Crystal & Space group & System & Functional & Remark & Result \\
\hline
GaNiSc & P6$_3$/mmc, no. 194 & - & PBEsol & - & theoretical bandgap energy 0.00 eV \\
InRbO$_2$ & R3m, no. 160 & - & r²SCAN & - & ρ$_{calc}$ 6.162 g/cc; average nearest-neighbor distance ⟨d$_{NN}$⟩ 2.380 Å; a 3.336 Å; lattice parameter c 19.49 Å; average nearest-neighbor distance at the 6-coordinate Rb site 2.858 Å \\
PbNbMg$_2$ & C2/m, no. 12 & - & HSE06 & - & density of states within about 0.4 eV of the Fermi energy 0.427 states/eV per atom \\
SnHfSi$_2$CGe$_3$ & Cm, no. 8 & - & HSE06 & - & volume per atom 20.1 Å^3/atom \\
In$_6$Hf$_4$ZnMg & C2/m, no. 12 & - & optPBE-vdW & - & density of states within about 0.4 eV of the Fermi energy 0.418 states/eV per atom; ΔE$_{mix}$ vs. Cmmm MgHf$_2$In$_3$ and Cmmm ZnHf$_2$In$_3$ 2.823 meV per atom \\
Zn$_2$Cd$_2$Se$_3$Te & Pm, no. 6 & +4.5% shear strain between [001] and [010] & PET-OMAD-S (machine-learned potential) & - & lowest zone-centre optic mode frequency (negative when imaginary) 32.91 cm^-1 \\
YScIn2N4 & C2/m & - & r²SCAN & - & m$_e$* 0.22 m0 \\
W$_2$HfC$_3$ & P$\bar{3}$m1, no. 164 & - & SevenNet-l3i5 (machine-learned potential) & - & second-order elastic constant C$_{44}$ 88.48 GPa; Voigt-Reuss-Hill Poisson ratio ν$_{VRH}$ 0.378; speed of sound (longitudinal, polycrystalline) 5.499 km/s; shear sound speed (polycrystalline) 2.433 km/s; θ$_D$^el 366.5 K \\
InAl2BN4 & P-42m & +1% biaxial strain in the (001) plane & PBEsol on HSE06 bands + spin-orbit coupling & - & one-third of the trace of the electron mobility tensor at 300 K 760.9 cm² V⁻¹ s⁻¹; average electron mobility in the strained plane at 300 K 859.8 cm² V⁻¹ s⁻¹; μ$_n$ (300 K, normal to strain plane) 563.3 cm² V⁻¹ s⁻¹; 300 K hole mobility μ$_p$, avg. over crystal directions 194.1 cm² V⁻¹ s⁻¹; mean μ$_p$ within the strained plane at T = 300 K 117.1 cm² V⁻¹ s⁻¹; μ$_p$ normal to the strained plane at 300 K 348.3 cm² V⁻¹ s⁻¹ \\
Cd$_2$RhMg$_3$ & P4/mmm, no. 123 & - & optPBE-vdW & - & volume per atom 19.2 Å^3/atom \\
NbTaAs$_4$ & Cm, no. 8 & +3% uniaxial strain along [001], other dimensions held & r²SCAN & without LO-TO splitting & ω$_{max}$(Γ) 268 cm^-1 \\
Al$_4$PAs$_3$ & Pmm2, no. 25 & -3% uniaxial strain along [001] & rSCAN & - & theoretical bandgap energy 1.52 eV \\
SnGeO4 & Pmmm & - & MACE-MPA-0 (machine-learned potential) & - & volume per atom 11.2 Å^3/atom \\
Be2Cd2S3Te & R3m & - & revTPSS & doubtful: it includes the strain energy of another functional's geometry & ΔE$_f$ -0.54 eV/atom \\
half-Heusler SnPtZr & - & +3% uniaxial strain along [001] & DSH & - & theoretical bandgap energy 0.96 eV \\
CsAlC2S6 & R-3 & - & r²SCAN & - & hole eff. mass (directional harmonic avg.) 1.706 m0; max. Γ phonon freq. (computed cell) 903.6 cm^-1 \\